We ran r2SCAN on the (10-10) YbAgBi surface (P6<sub>3</sub>mc, hexagonal) (8.3 Å thick film) and found that its work function φ is 3.99 eV.

When the (100) surface of YbGa2Al2 (I4/mmm) (4.1 Å film) is calculated with r2SCAN, the work function φ is 4.23 eV.

We ran HSE06 on the (010) surface of NbW3Mo8 (Cmmm) (9.4 Å film) and found that its work function φ is 4.11 eV.

We ran HISS on the (100) V<sub>5</sub>Ru<sub>2</sub>Fe surface (I4/mmm, tetragonal) (10.3 Å thick film) and found that its work function φ is 4.86 eV.

We ran OFR2 on the (110) Ta<sub>3</sub>TiVC<sub>5</sub> surface (I4mm, tetragonal) (8.7 Å thick film) and found that its work function φ is 3.64 eV.

We ran r2SCAN on the (100) surface of BaPt2Zn4 (P42/mnm) (11.8 Å film) and found that its work function φ is 3.83 eV.

We ran PBEsol on the (110) AgCu<sub>4</sub>Zn<sub>5</sub> surface (P4/mmm, tetragonal) (8.1 Å thick film) and found that its work function φ is 4.59 eV.

We ran r²SCAN+SOC on the (100) Hf<sub>2</sub>RuSi<sub>2</sub> surface (P4/mbm, tetragonal) (15.6 Å thick film) and found that its work function φ is 4.16 eV.

When a Si-on-Ge substitution in a sheet of TaGeTe<sub>4</sub> (1/6 substitution) is calculated with r2SCAN (remark: doubtful: the cells may differ in a second way, such as a distortion that only some of them made, so their differences needn't come from the stated change), the work function φ is 4.48 eV.

When the (110) Ir<sub>8</sub>Co surface (I4/mmm, tetragonal) (11.4 Å thick film) is calculated with HSE06, the work function φ is 5.68 eV.

We ran HISS on the (101) surface of TiRu5Si4 (P4/mmm) (5.8 Å film) and found that its work function φ is 4.12 eV.

When the (101) LaCr<sub>2</sub>P<sub>2</sub> surface (I4/mmm, tetragonal) (3.6 Å thick film) is calculated with rMS-RPBEl (remark: doubtful), the work function φ is 4.01 eV.

We ran PBEsol on the (110) BaIr<sub>8</sub>P<sub>4</sub> surface (I4/m, tetragonal) (14.6 Å thick film) and found that its work function φ is 5.26 eV.

We ran PBEsol on the (100) surface of AgAl (P4/mmm) (10.0 Å film) and found that its work function φ is 4.30 eV.

When the (10-11) Pt<sub>6</sub>Ga<sub>8</sub>Ge surface (R-3, rhombohedral) (11.8 Å thick film) is calculated with r2SCAN, the work function φ is 4.75 eV.

When the (110) surface of Y3ScAl4 (P4/mmm) (4.9 Å film) is calculated with r2SCAN, the work function φ is 3.11 eV.